| Crystal | Symmetry | System | Method | Remark | Result |
|---|---|---|---|---|---|
| a-InGaO (In:Ga = 3:1) | - | O atom (bonded to 2 In and 1 Ga; 2.06 Å from the defect) at an O vacancy (charge +2; the missing O was bonded to 2 In and 2 Ga; nearest metals Ga at 2.3 Å, In at 2.3 Å, Ga at 2.4 Å, In at 2.6 Å and Ga at 3.4 Å) | HSE06 on r2SCAN geometries | such values missed their lab check; a learned potential made the glass; includes a lasting rearrangement of the glass | NQCC C_Q for ¹⁷O 6.69 MHz |
| MoOCl(ads) → MoO(ads) + Cl(ads) on Mo₃Si(110) (Si termination, Si precoverage 14.8 nm⁻²) | - | A = 1.35 nm² | harmonic transition-state theory on rev-vdW-DF2 | this method missed its lab check on clean surfaces' barriers; an adsorbed state may be short-lived; the layer has a lower arrangement that the search missed; the surface itself rearranges | log10 of the forward rate coefficient in s⁻¹ at 200 °C 7.4; log10 of the forward rate coefficient in s⁻¹ at 300 °C 8.2; log10 of the forward rate coefficient in s⁻¹ at 400 °C 8.8 |
| cubic trinickel silicide | Pm3̄m | Ir diffusion via vacancies, substitutional on the Ni site, paired with V_Ni | r²SCAN | - | Bader charge on Ir at the saddle point -1.15 e; μ(Ir) at the transition state 0 Bohr magnetons; saddle-point relaxation volume 2.9 Å³; nearest iridium-silicon distance at the transition state 2.29 angstrom; nearest iridium-nickel distance at the transition state 2.45 angstrom |
| CH₃CH(CH₃)OH* → CH₃CH(CH₂)OH* + H* on Rh(111) with 2.5 Me-amd per nm² | - | 1.57 nm² cell, Me-amd: N,N'-dimethylacetamidinate | harmonic transition-state theory on r2SCAN+rVV10//rev-vdW-DF2 | the same calculation in rev-vdW-DF2 missed its lab check on clean surfaces' barriers; any barrier to entering the layer is left out; the slab's lower magnetic state isn't used; may be too fast, as any rise to the separated fragments isn't counted | log10 γ (reaction probability per gas-phase collision with the surface, no blocking by the layer, 300 °C) -1.5 |
| orthorhombic ordered Mg₀.₅Zn₀.₅O | Pmc2₁ | Fe atom occupying a Mg lattice site, ordered alloy | HSE | this method missed its lab check on levels | free-to-bound emission linewidth at 300 K (hole capture in charge state 0) 0.68 eV |
| [WO₂(C₂H₃O₂)(OH)(H₂O)₂](aq) + C₂H₄O₂(aq) = [WO₂(C₂H₄O₂)₂(OH)₂](aq) + H₂O | - | ligand, in any protonation state: acetate | ωB97M-V/SMD//B3LYP-D4 with 12 explicit outer waters | not checked against measurements, and ωB97M-V/SMD's mean absolute error on binding constants is 2.5 log units | decadic logarithm of Keq at 25 °C -3.5; standard-state reaction Gibbs free energy (25 °C) 19.8 kJ/mol |
| SiH2Cl2 adsorbed on fluorinated α-Al2O3(0001), with 5.1 terminal F and 5.1 bridging F per nm² | - | coverage 0.73 per nm², intact | r2SCAN+rVV10 | at best metastable, as a reacted form is lower in r2SCAN+rVV10 | adsorbate net charge from Bader analysis 0.05 e; adsorbate-induced shift of the vacuum level -0.85 eV |
| InAlP₂ (P-4m2) containing 1.4×10²¹ Mg atoms/cm³ in place of 12.5% of the Al atoms | - | ordered-alloy model, periodic arrangement of neutral dopant atoms, cell size and shape as in the undoped r2SCAN bulk | r²SCAN | not checked against measurements | SOC-induced change in E_VBM − EF (undoped host, rigid-band approximation, same hole concentration) 0.026 eV |
| bare (001)-oriented monoclinic HfO₂, reconstructed | - | one impact of a neutral 25 eV Ar atom, incident along the surface normal, on a trajectory passing 1.65 Å from the O atom 0.1 Å below the top and 1.17 Å from the O atom 1.7 Å below the top, substrate at 0 K, depth measured down from the topmost host atom, negative above it | r2SCAN molecular dynamics | the total energy wasn't well conserved; one trajectory, not a mean | total kinetic energy of the slab atoms after 284.1 fs 10.92 eV |
| NH₃* → NH₂* + H*, Ru(101̄5), 1.2 chd nm⁻² precoverage | - | 1.69 nm² cell, chd: 1,3-cyclohexadiene | harmonic transition-state theory on RPBE//rev-vdW-DF2 | any barrier to entering the layer is left out | log10 γ (reaction probability per gas-phase collision with the surface, no blocking by the layer, 300 °C) -7.5 |
| the aqueous cleavage of the Si-Ge bond of SiH(OH)2-GeH3 (a cluster model of SiGe) by acid hydrolysis with H3O⁺ | - | 3 further explicit waters, etchant at 1 mol/L, direct path with no adduct | ωB97M-V/SMD//B3LYP-D4 | this method missed its lab check; probably too high, as the hydronium must stay beside the bond; ωB97M-V's barriers for Ge and SiGe are far above those from measured etch rates | Gibbs free energy of activation ΔG‡ at 25 °C for the greatest climb from the reactants or any previously reached minimum 121.4 kJ/mol; log10(k_Eyring/s⁻¹) per bond at 25 °C with 1 mol/L etchant -8.5; Eyring log(k2/M⁻¹ s⁻¹) per bond at 25 °C and infinite dilution -8.5 |
| cubic boron nitride | - | Zn atom occupying a B lattice site, M_tot = 1 μ_B at q = 0, M_tot = 0 μ_B at q = -1 | r2SCAN + one-dimensional multiphonon theory with HSE06 coupling | from an extrapolated curve; near or past the s-wave limit, so it only shows fast capture; such values missed their lab check badly, and real capture can be far faster | direct NMP hole capture cross section, 300 K, charge state -1 4.7e-14 cm² |
| Si(110) with H termination away from the reaction site | - | reaction Ge2H6(g) → Ge2H5* + H* (dissociative adsorption) at two top atoms that face each other across a trough (bare Si and bare Si), surface supercell of 1.25 nm² | r2SCAN+rVV10 | - | TS distance between the Ge and Si atoms that become bonded 3.43 angstrom; TS distance between the H and Si atoms that become bonded 1.68 angstrom; TS bond length of the Ge–H bond that is cleaved 1.71 angstrom; lower-bound estimate of the transition structure's imaginary frequency 60 1/cm |
| monoclinic zirconia | - | Mo atom occupying a Zr lattice site, charge 0, spin 1, about C1 symmetry, nucleus: Zr with 7 O at 2.06 to 2.26 Å, 3.45 Å from the atom with the most spin | r2SCAN on HSE06 geometries | hardly checked against measurements for such a metal; the isotropic part lacks core polarization; in a test radical the isotropic part was over 25% off the all-electron value | ⁹¹Zr dipolar hyperfine term T (A∥ = a_iso + 2T) -0.36 MHz |
| a-InGaZnO (In:Ga:Zn = 2:1:2) | - | O atom (bonded to 1 In, 1 Ga and 1 Zn; 3.97 Å from the defect) at an O vacancy holding one H (charge +1; as H on metal; the missing O was bonded to 1 In, 1 Ga and 1 Zn; nearest metals Ga at 1.9 Å, Zn at 2.2 Å, Zn at 2.7 Å, In at 3.0 Å and Ga at 3.7 Å) | LAK on r2SCAN geometries | such values missed their lab check; a learned potential made the glass; the sign means little, as η is near 1 | NQCC C_Q for ¹⁷O -3.47 MHz |
| a-GaZnO (Ga:Zn = 2:1) | - | Ga atom (bonded to 5 O; 2.49 Å from the defect) at interstitial H (charge -1; as H on metal; nearest metals Ga at 1.5 Å, Zn at 2.4 Å, Ga at 2.5 Å, Ga at 2.9 Å and Ga at 3.3 Å) | r²SCAN | not checked against measurements; a learned potential made the glass; usually not the lowest form at this charge; without the cell's charged background, about 0.2 eV higher per unit of positive charge; with the core hole its sign may differ | initial-state contribution to the Ga 1s binding energy shift from the average over Ga atoms in the defect-free film -0.11 eV; defect-induced initial-state shift in the Ga 1s binding energy of the same atom 0.13 eV |